Computed values

Crystal	Space group	Functional	Volume [Å³/atom]
monoclinic Zn2Pb3SeTe4	C2/m	PET-MAD-S 1.6 (machine-learned potential)	32.4